Q: What does r2SCAN meta-GGA give for an O atom (of a hydroxyl; neighbours Zn at 1.97 Å (which has 4 O), In at 2.19 Å (5 O), In at 2.43 Å (4 O); H at 0.981 Å; 0.98 Å from the defect) at interstitial H (charge -1; as a hydroxyl; nearest metals Zn at 2.4 Å, In at 2.5 Å, In at 2.5 Å, In at 2.6 Å and Ga at 2.9 Å) in low-density a-InGaZnO<sub>4</sub> model with ρ = 5.53 g·cm⁻³ (remark: such values missed their lab check; a learned potential made the glass; it may ionize in a larger cell; metals trap two of the electrons, and in HSE06 such forms are almost never as stable as charge +1; the sign means little, as η is near 1)?
A: The quadrupole coupling C_Q of ¹⁷O is -4.82 MHz and the field-gradient asymmetry η is 0.89.